First-principles data

Methylsilane adsorbed on OH-terminated amorphous SiO<sub>2</sub> (4.1 OH nm⁻²) (1.45 nm² cell, gas at 10 Pa) was studied in transition-state theory on rev-vdW-DF2//r2SCAN+rVV10 (remark: not checked against measurements; one patch of a glass that a learned potential made; the slab has a lower form), where its log10(θ) at adsorption-desorption equilibrium for the intact molecule, 250 °C, reactions ignored equals -6.9.